According to ωB97X-D3(BJ), gaseous Rh(Me-amd)(C2H4)2⁻ (doublet, anion of: (N,N'-dimethylacetamidinato)bis(ethylene)rhodium) has a minimum Rh–N distance between central atom and ligand of 2.209 Å, a maximum Rh–N distance (central atom to ligand) of 2.404 Å, a minimum Rh–C distance between central atom and ligand of 2.097 Å, a maximum Rh–C distance (central atom to ligand) of 2.112 Å, a C2H4-Rh-C2H4 angle of 134 degrees and a smallest C2H4-Rh-N angle of 100 degrees.

At the ωB97X-D3(BJ) level, gaseous Rh(iPr-amd)(CO)2⁻ (doublet, anion of: dicarbonyl(N,N'-diisopropylacetamidinato)rhodium) shows a minimum Rh–N distance between central atom and ligand of 2.237 Å, a maximum Rh–N distance (central atom to ligand) of 2.257 Å, a central atom–ligand distance d(Rh–C) of 1.844 Å, a C–Rh–C interatomic angle of 94 deg, a smallest C–Rh–N bond angle of 107 deg and a θ_max(C–Rh–N) of 154 deg.